Formula  Symmetry  Case  Theory  Remark  Surface energy per unit area [J m⁻²]
tetragonal Co$_4$Pt$_5$Ni (110) surface  P4/mmm  5.7 Å film  PBEsol  -  2.6
orthorhombic LaFeSi$_2$ (100) surface  Cmcm  4.1 Å film  HSE06  doubtful: it includes the strain energy of another functional's geometry  1.7